SOGGA predicts that Ge substituting for Ga in Cu2InGaTe4 (I-42m) (1 in 4) (remark: doubtful: it includes the strain energy of another functional's geometry) has an energy of substitution of 1.08 eV.
HSEsol gives Mg3Y3IrAgCu (P3, no. 143) a density of states within about 0.4 eV of the Fermi energy of 0.644 states/eV per atom.
PBEsol predicts that a neutral As self-interstitial (As_i) in In2AlPAs2 (P1, no. 1) (relative to the pure elements, supercell of 24 atoms) has an E_f of 2.77 eV.
PBEsol predicts that the (110) surface of FeCoPt2 (Pmmm) (4.3 Å film) has a WF of 5.28 eV.